Computed values

At the RPBE level, Au diffusion along the Σ5 (210)[001] symmetric tilt grain boundary in fcc Cu (remark: the same calculation in r2SCAN missed its lab check) shows a relative energy of substitutional Au, referenced to the most stable Au state there of 0.00 eV, an energy of substitutional Au paired with an Cu-site vacancy, relative to the lowest-energy Au state there of 0.24 eV and an energy penalty for Au as an interstitial or interstitialcy relative to its most stable state there of 0.28 eV.